Calculated properties

CePdIn2 (Cmcm) was studied in DFT (r2SCAN), where its electronic DOS at the Fermi energy equals 0.68 per eV per atom.
Within DFT (r2SCAN), Ca4IrSn (C2/c) is found to have an electronic DOS at the Fermi energy of 0.60 per eV per atom.
Within DFT (r2SCAN), V3Co3Ga2 (#224) is found to have an electronic DOS at the Fermi energy of 0.52 per eV per atom.
PtZnSn (#62) was studied in DFT (r2SCAN), where its electronic DOS at the Fermi energy equals 0.37 per eV per atom.
Within DFT (r2SCAN), La4FeSn8 (#25) is found to have an electronic DOS at the Fermi energy of 0.40 per eV per atom.
Within DFT (r2SCAN), ZrTa2Nb3 (#123) is found to have an electronic DOS at the Fermi energy of 1.54 per eV per atom.
Within DFT (r2SCAN), TiMoS3 (#11) is found to have an electronic DOS at the Fermi energy of 0.35 per eV per atom.
TaW2Se4S2 (R3m) was studied in r²SCAN+rVV10, where its electronic DOS at the Fermi energy equals 0.26 per eV per atom.
Within DFT (r2SCAN), Zr3Cu4Zn4 (Immm) is found to have an electronic DOS at the Fermi energy of 0.57 per eV per atom.
Li4Pa3NpSe8 (#166) was studied in DFT (r2SCAN), where its electronic DOS at the Fermi energy equals 0.22 per eV per atom.
Within DFT (r2SCAN), La3AcRu (#12) is found to have an electronic DOS at the Fermi energy of 1.08 per eV per atom.
Nb2V5W4 (#2) was studied in DFT (r2SCAN), where its electronic DOS at the Fermi energy equals 1.00 per eV per atom.
Sr2ZnAs2 (#187) was studied in r²SCAN+rVV10, where its electronic DOS at the Fermi energy equals 0.11 per eV per atom.
Within r²SCAN+rVV10, Y6GeSi2Te3 (#12) is found to have an electronic DOS at the Fermi energy of 0.11 per eV per atom.
Ba6Zn2P (P21/c) was studied in DFT (r2SCAN), where its electronic DOS at the Fermi energy equals 0.69 per eV per atom.
Within DFT (r2SCAN), Fe2GeSi (#123) is found to have an electronic DOS at the Fermi energy of 0.11 per eV per atom.
Within r²SCAN+rVV10, CoPt3Bi8 (#10) is found to have an electronic DOS at the Fermi energy of 0.32 per eV per atom.
Within DFT (r2SCAN), Mg3Zn8Sn (#156) is found to have an electronic DOS at the Fermi energy of 0.24 per eV per atom.
SrRhCu2 (#59) was studied in DFT (r2SCAN), where its electronic DOS at the Fermi energy equals 0.43 per eV per atom.
Within DFT (r2SCAN), AuSn3As2 (Immm) is found to have an electronic DOS at the Fermi energy of 0.43 per eV per atom.
MnAu4 (#87) was studied in DFT (r2SCAN), where its electronic DOS at the Fermi energy equals 0.29 per eV per atom.
Sr4In2Ga (#166) was studied in DFT (r2SCAN), where its electronic DOS at the Fermi energy equals 0.48 per eV per atom.
Mg2Ir (#63) was studied in DFT (r2SCAN), where its electronic DOS at the Fermi energy equals 0.27 per eV per atom.
Hf5NiSb3 (#193) was studied in DFT (r2SCAN), where its electronic DOS at the Fermi energy equals 0.60 per eV per atom.